Computed values

When the reaction CHCOH* → CHCO* + H* on Rh(100) is calculated with harmonic transition-state theory on rev-vdW-DF2 (remark: this method missed its lab check on barriers), the log10 k<sub>fwd</sub> (s⁻¹) at 200 °C is 4.2, the log10 k<sub>fwd</sub> (s⁻¹) at 300 °C is 5.8, the log10 k<sub>fwd</sub> (s⁻¹) at 400 °C is 7.0, the lg(k<sub>rev</sub>/s⁻¹) at 300 °C, site-normalised, unit coverages is 4.9 and the log10 of the reactive uptake coefficient per gas-surface collision at T = 300 °C is 0.0.

When the elementary step *N<sub>2</sub>H<sub>4</sub> → 2 *NH<sub>2</sub> on Ir(111) in the presence of 2.9 preadsorbed CH<sub>2</sub>CHCH<sub>2</sub> species per nm² (1.03 nm² cell) is calculated with harmonic transition-state theory on optB88-vdW//rev-vdW-DF2 (remark: the same calculation in rev-vdW-DF2 missed its lab check on clean surfaces' barriers; the layer rearranges into a higher form than its reference, and a lower one may exist), the log10 k<sub>fwd</sub> (s⁻¹) at 200 °C is 10.4, the log10 k<sub>fwd</sub> (s⁻¹) at 300 °C is 10.7, the log10 k<sub>fwd</sub> (s⁻¹) at 400 °C is 10.9 and the lg(k<sub>rev</sub>/s⁻¹) at 300 °C, site-normalised, unit coverages is 0.0.